{"formula": "Ga4PAs2Sb", "sg": "P-4m2", "xc": "GGA-PBEsol", "bulk modulus [GPa]": 67}
{"formula": "CuHg2GaTeS3", "sg": "Cm", "xc": "PET-OMat-S (machine-learned potential)", "bulk modulus [GPa]": 52}
{"formula": "Co2AgAl", "sg": "P3m1", "xc": "EAM (force field)", "bulk modulus [GPa]": 130}
{"formula": "Ba3Li2Zn", "sg": "P4/mmm", "xc": "GGA-PBEsol", "bulk modulus [GPa]": 14}
{"formula": "Ni2AuIn3", "sg": "Cmmm", "xc": "GGA-PBEsol", "bulk modulus [GPa]": 112}
{"formula": "Ti4Pt4Sn3Si", "sg": "Pmm2", "xc": "GGA-PBEsol", "bulk modulus [GPa]": 157}
{"formula": "PdPtAgAl", "sg": "I4/mmm", "xc": "SevenNet-0 (machine-learned potential)", "bulk modulus [GPa]": 161}
{"formula": "NaLi3Br4", "sg": "Pm-3m", "xc": "r²SCAN", "bulk modulus [GPa]": 26}
{"formula": "AlAsSiSe", "sg": "P3m1", "xc": "MACE-MPA-0+D3(BJ) (machine-learned potential)", "bulk modulus [GPa]": 35}
{"formula": "MoRu3Cu2", "sg": "P4/mmm", "xc": "PET-MAD-S 1.6 (machine-learned potential)", "bulk modulus [GPa]": 213}
{"formula": "LaBiO4", "sg": "C2/c", "xc": "SevenNet-l3i5 (machine-learned potential)", "bulk modulus [GPa]": 106}
{"formula": "Fr2AgCl5", "sg": "P4/mmm", "xc": "r²SCAN", "bulk modulus [GPa]": 12}
{"formula": "Ni4GaAs3", "sg": "P-6m2", "xc": "GGA-PBEsol", "bulk modulus [GPa]": 154}
{"formula": "CaAgZnAl2", "sg": "Imm2", "xc": "PET-MAD-S 1.6 (machine-learned potential)", "bulk modulus [GPa]": 63}
{"formula": "CsMgBiBr6", "sg": "P312", "xc": "SOGGA", "bulk modulus [GPa]": 13}
{"formula": "Ta2Nb2VN5", "sg": "P3m1", "xc": "PET-OMAD-S (machine-learned potential)", "bulk modulus [GPa]": 310}
{"formula": "Ga2TeSe", "sg": "Pm", "xc": "PET-OMAD-S+D3(BJ) (machine-learned potential)", "bulk modulus [GPa]": 35}
{"formula": "IrZn2Ge", "sg": "P6_3/mmc", "xc": "HSE06", "bulk modulus [GPa]": 150}
{"formula": "NbWMoSi6", "sg": "Fmm2", "xc": "GGA-PBEsol", "bulk modulus [GPa]": 210}
{"formula": "YScCO", "sg": "P6_3mc", "xc": "GGA-PBEsol", "bulk modulus [GPa]": 142}
{"formula": "RbSrAs", "sg": "P4/nmm", "xc": "GGA-PBEsol", "bulk modulus [GPa]": 19}
{"formula": "In3BN2As2", "sg": "Cm", "xc": "PET-MAD-S 1.6 (machine-learned potential)", "bulk modulus [GPa]": 89}
{"formula": "Cs2Rb2NaLi3S4", "sg": "Fmm2", "xc": "PET-OMat-S (machine-learned potential)", "bulk modulus [GPa]": 20}
{"formula": "FrIrF6", "sg": "R-3", "xc": "GGA-PBEsol", "bulk modulus [GPa]": 9}